Calculated properties

Crystal	Symmetry	Method	Heat of formation [eV per atom]
KAl5S8	C2/m	DFT (r2SCAN)	-1.3
La4N2Te3	C2/c	r²SCAN+rVV10	-1.9